Simulation summary

Sn₃Ge (001) surface in C2/c, monoclinic, 6.0 Å thick film by PBEsol -> specific surface energy 0.44 J/m²
TiVO4 in Pmn21, (100) surface, 5.6 Å film by PBEsol -> specific surface energy 0.26 J/m²
Ni₂GeSi (010) surface in P2₁/m, monoclinic, 3.4 Å thick film by LDA (remark: doubtful: it includes the strain energy of another functional's geometry) -> specific surface energy 1.71 J/m²
vanadium(II) selenide (11-20) surface in P6₃/mmc, hexagonal, 5.5 Å thick film by PBEsol (remark: not the ground state) -> specific surface energy 0.80 J/m²